DFT results

HSE06 hybrid DFT gives Ca2 F7 Lu1 (Imm2, No. 44) a net magnetic moment of 0.00 μB per atom.
HSE06 hybrid DFT predicts that LiSbSe2 (Pnnm) has a computed band gap of 0.00 eV.
r2SCAN+rVV10 gives Mn1 Ni1 O3 (Cmcm, No. 63) a density of 5.50 g/cm³, an energy above competing phases of 255 meV/atom, a cohesive energy of 4.93 eV/atom and a states at Fermi level of 0.25 per eV per atom.
r2SCAN+rVV10 predicts that Sb1 Se6 Y3 (C2/m, No. 12) has a net magnetic moment of 0.00 μB per atom.
HSE06 hybrid DFT predicts that As1 Ir1 Sb1 (P2_1/c, No. 14) has a computed least direct gap of 1.40 eV.
HSE06 hybrid DFT gives Au1 Cs2 K1 O2 (P4_2/mnm, No. 136) a computed band gap of 2.71 eV.
GGA-PBE predicts that B6 Ta1 Ti1 V1 (P6mm, No. 183) has a volume of 8.5 Å³ per atom.
r2SCAN meta-GGA gives Al3 La1 Pt2 (C2/m, No. 12) a net magnetic moment of 0.00 μB per atom.